First-principles data

At the transition-state theory on HSE06-D3(BJ)//r²SCAN+rVV10 level, the reaction Si2H6 → SiH3* + SiH3* on a-HfO2 (6.7 OH/nm²) (A = 1.19 nm², P = 10 Pa) (remark: r2SCAN+rVV10 missed its lab check on sticking probabilities; one patch of a glass that a learned potential made; other bonds change too; with estimated vibrations) shows a log10 of the rate constant from the adsorbed state in s⁻¹ at 250 °C of 4.1.